{"compound": "monoclinic InAl3AsBi3(010)", "space_group": "Cm", "system": "film thickness 11.1 Å", "method": "HSE06", "ionization potential [eV]": 4.7}
{"compound": "D019 YAl3", "space_group": "P63/mmc", "system": "neutral Al-on-Y antisite, 24-atom cell", "method": "PBEsol", "mean outward displacement of first-shell atoms from the defect site [Å]": -0.130, "displacement d_max of the most displaced host atom [Å]": 0.240}
{"compound": "hexagonal ordered Hg0.5Zn0.5S(10-10)", "space_group": "P6_3mc", "system": "film thickness 3.4 Å", "method": "HSE06", "ionization potential [eV]": 6.0}
{"compound": "rhombohedral InSbTe3", "space_group": "R3m", "system": "2D sheet, 1-layer", "method": "LDA", "remark": "doubtful", "ionization potential [eV]": 5.4}
{"compound": "Bi3SbTe6", "system": "neutral Te vacancy defect (VTe) (site 4 of 6) in a sheet, 20-atom supercell, elemental reference states", "method": "rSCAN", "remark": "doubtful: it includes the strain energy of another functional's geometry", "defect formation enthalpy ΔHf [eV]": 2.0}
{"compound": "cubic ordered Al0.75Ga0.25As", "space_group": "P-43m", "method": "PBE", "volume [Å3/atom]": 24}
{"compound": "tetragonal GeSe2", "space_group": "I-42d", "system": "neutral interstitial O atom (O_i), selenium-rich, 24 atoms/cell", "method": "vdW-DF-cx", "remark": "doubtful: it includes the strain energy of another functional's geometry", "defect formation enthalpy ΔHf [eV]": -0.9}
{"compound": "tetragonal V2N", "space_group": "I4_1/amd", "method": "PBEsol", "enthalpy of formation [eV per atom]": -1.0, "experiment": "V2N (P-31m): formation enthalpy = -0.9138 eV/atom (298 K)"}
{"compound": "monoclinic ordered AgMg2GaSe3.5S0.5", "space_group": "Pm", "method": "r²SCAN", "density [g/cm^3]": 4.282, "average nearest-neighbour interatomic distance [Å]": 2.443, "cell parameter a [Å]": 6.759, "lattice parameter b [Å]": 8.401, "c [Å]": 7.083, "angle between the a and c axes of the conventional cell [degrees]": 90.26}
{"compound": "Ge", "space_group": "I41/amd", "method": "PBE", "cell parameter a [Å]": 4.074, "c [Å]": 5.750, "density [g/cm^3]": 5.054, "average nearest-neighbour interatomic distance [Å]": 2.493, "average distance between Ge and its 4 nearest neighbours [Å]": 2.493, "experiment": "Ge (diamond, Fd-3m): density = 5.3267 g/cm³ (300 K)"}
{"compound": "FeCo2Ni4", "space_group": "R-3m", "system": "(11-20) surface, 6.1 Å film", "method": "PBEsol", "average nearest-neighbour interatomic distance [Å]": 2.363, "distance between the top and bottom atomic planes of the slab [Å]": 4.924, "min. internuclear distance [Å]": 2.317}
{"compound": "cubic ordered KTa0.5Nb0.5O3", "space_group": "Fm-3m", "method": "PW91", "calculated bandgap energy [eV]": 1.8, "experiment": "KTa0.5Nb0.5O3 (alloy): band gap = 3.6 eV"}
{"compound": "trigonal CdZn2O3", "space_group": "P3m1", "system": "neutral O vacancy defect (VO) (site 5 of 6), supercell of 48 atoms", "method": "PBEsol", "mean outward displacement of first-shell atoms from the defect site [Å]": -0.130, "displacement d_max of the most displaced host atom [Å]": 0.327}
{"compound": "orthorhombic ordered Sn0.5Ge0.5S0.5Se0.5", "space_group": "Pmc2_1", "system": "2D sheet, 3-layer slab", "method": "GLLB-SC", "me* [m0]": 0.53}
{"compound": "cubic Cs2NaScF6(110)", "space_group": "Fm-3m", "system": "film thickness 12.1 Å", "method": "HSE06", "calculated bandgap energy [eV]": 7.8}
{"compound": "tetragonal YNi2B2C", "space_group": "I4/mmm", "method": "PBEsol", "electronic density of states near the Fermi level (within about 0.2 eV) [states/eV per atom]": 0.478}
{"compound": "trigonal NiS", "space_group": "P-3m1", "system": "Se substituting for S (SeS), 1 in every 18 substituted", "method": "PET-MAD-S 1.6 (machine-learned potential)", "substitution energy E_sub [eV]": 0.3}
{"compound": "orthorhombic TaW3Si8", "space_group": "Cmmm", "system": "Sn substituting for Si (SnSi) (next to 5 Si, 1 Ta and 4 W), 1 in every 24 substituted", "method": "PBEsol", "substitution energy E_sub [eV]": 2.1}
{"compound": "marcasite-type OsP2(010)", "system": "film thickness 11.8 Å", "method": "PBEsol", "surface energy [J m-2]": 2.1}
{"compound": "Cd2SbAuTe5", "space_group": "P3m1", "method": "rev-vdW-DF2", "electronic density of states near the Fermi level (within about 0.4 eV) [states/eV per atom]": 0.436}
{"compound": "monoclinic MoReS4", "space_group": "Pm", "system": "2D sheet, 1-layer", "method": "PBE+SOC", "electron work function [eV]": 4.5}
{"compound": "3R-MoS2", "space_group": "R3m", "system": "2D sheet, 3-layer slab", "method": "r2SCAN+D3(BJ)", "me* [m0]": 0.44}
{"compound": "monoclinic ordered Sn0.5Si2Ge1.5C", "space_group": "Cm", "system": "neutral C vacancy defect (VC) (next to 2 Si), supercell of 30 atoms", "method": "r²SCAN", "displacement d_max of the most displaced host atom [Å]": 0.742}
{"compound": "orthorhombic In3P2As(010)", "space_group": "Imm2", "system": "film thickness 12.6 Å", "method": "PBEsol", "calculated bandgap energy [eV]": 0.8}